DFT results

formula & symmetry & case & functional & electronic density of states near the Fermi level (within about 0.2 eV) [states/eV per atom] \\
\hline
TaNbMo$_2$P$_4$ & No. 38 & +3% (001) biaxial strain & GGA-PBEsol & 0.501 \\